Simulation summary

| Crystal | Symmetry | Case | Functional | Mean bond length at the Pd site for 11-fold coordination [Å] |
|---|---|---|---|---|
| CoNiPdInSb | Pmm2, orthorhombic | 1 + 1 superlattice | PBEsol | 2.771 |
| Ni₂Pd₂Au | Pmmn, orthorhombic | 2 + 2 superlattice | PBEsol | 2.674 |